Simulation summary

With r²SCAN, we obtain for Pt1 Ru5 Sc6 [Cmmm, no. 65] a modulus of rigidity of 65.5 GPa, a modulus of elasticity of 172 GPa, a Poisson's coefficient ν of 0.31, a volumetric mass density of 8.18 g/cm³, a bulk modulus of elasticity of 154 GPa and a universal anisotropy of 0.32.

Calculations on Co8 Mg3 Mn1 [R3m, no. 160] with r²SCAN yield a modulus of rigidity of 61.4 GPa, a modulus of elasticity of 160 GPa, a Poisson's coefficient ν of 0.30, a volumetric mass density of 6.38 g/cm³, a bulk modulus of elasticity of 135 GPa and a universal anisotropy of 0.28.

Measurements on SrSeO4 (monoclinic, P21/c) find a density of 4.23 g/cm³. With r²SCAN, we obtain for strontium selenate [I41/amd, no. 141] a modulus of rigidity of 20.9 GPa, a modulus of elasticity of 56.6 GPa, a Poisson's coefficient ν of 0.36, a volumetric mass density of 4.12 g/cm³, a bulk modulus of elasticity of 63.9 GPa and a universal anisotropy of 13.

Calculations on Cu3 O2 Rb1 [P-3m1, no. 164] with r²SCAN yield a modulus of rigidity of 9.1 GPa, a modulus of elasticity of 23.7 GPa, a Poisson's coefficient ν of 0.31, a volumetric mass density of 4.38 g/cm³, a bulk modulus of elasticity of 19.0 GPa and a universal anisotropy of 1.5.